Compound & Symmetry & System & Method & E$_{strain}$ [meV atom⁻¹] & Axial stress under uniaxial loading (tensile positive) [GPa] \\
\hline
BaZnO$_2$ (barium zincate) & P3$_1$21, No. 152 & uniaxially strained by -3.6% along [0001], zero transverse strain & r2SCAN & 9.629 & -5.241 \\